{"formula": "Al3Nb5(101) surface", "sg": "I4/mcm", "case": "film thickness 9.1 Å", "xc": "r²SCAN+D3(BJ)-ATM", "surface energy [J/m2]": 2.51}